Computed values

Ag₂Cu₃ (space group R3̄m, No. 166), (101̄1) surface, 4.7 Å thin film by DFT-HSE06 => E_vac − EF 4.2 eV
IrRhW₂, (110) film, thickness ~8 Å, Co replacing the outermost Rh atoms by DFT-PBEsol => E_vac − EF 4.7 eV
Rh5Pt3 (space group P4/mmm), (110) surface, 7.7 Å film by DFT-HSE06 => E_vac − EF 5.4 eV
CuGa₂Sc₂ (space group P4/mbm, No. 127), (100) surface, 12.9 Å thin film by MS1 => E_vac − EF 3.4 eV
MoNbSi (space group Pnma, No. 62), (001) surface, 4.0 Å thin film by DFT-PBEsol => E_vac − EF 4.5 eV
BaIn₃Pt (space group I4mm, No. 107), (100) surface, 9.5 Å thin film by DFT-PBEsol => E_vac − EF 3.7 eV
YRh2B2C (space group I4/mmm), (100) surface, 9.4 Å film by r2SCAN+SOC => E_vac − EF 4.2 eV
CuGaHf₄ (space group P4/mcc, No. 124), (101) surface, 4.0 Å thin film by DFT-HSE06 => E_vac − EF 3.7 eV
Al₄Si (space group I4/m, No. 87), (100) surface, 12.5 Å thin film by DFT-r2SCAN => E_vac − EF 4.2 eV
Pt₃Ti₂Zn₂ (space group R3̄m, No. 166), (0001) surface, 13.2 Å thin film by r2SCAN+SOC => E_vac − EF 4.5 eV
CMoS (space group Cmc2₁, No. 36), (010) surface, 10.1 Å thin film by DFT-PBEsol => E_vac − EF 4.7 eV
NiAs-type NiPo, (101̄0) surface, 7.2 Å thin film by DFT (LDA) => E_vac − EF 4.3 eV
O₂Sb₃Sr₆, (101) film, ≈15-Å-thick layer with the outermost O substituted by S, indices in the ordered crystal's lattice basis by DFT-PBEsol => E_vac − EF 3.5 eV
Ru₂Ti₃W, (110) film, thickness ~9 Å, Ir replacing the outermost Ru atoms by DFT-r2SCAN => E_vac − EF 4.6 eV
SrZn2InGa (space group I4mm), (100) surface, 8.8 Å film by DFT-HSE06 => E_vac − EF 3.5 eV
Mg₅Pd₄Sn (space group P4/mmm, No. 123), (110) surface, 6.6 Å thin film by BEEF-vdW => E_vac − EF 4.2 eV